First-principles data

formula; symmetry; case; functional; energy of substitution [eV]
AlMn3Ir4; Im-3m, cubic; Si at the Mn position (Si_{Mn}), 1 in every 12 substituted; PET-OMat-S (machine-learned potential); -1.1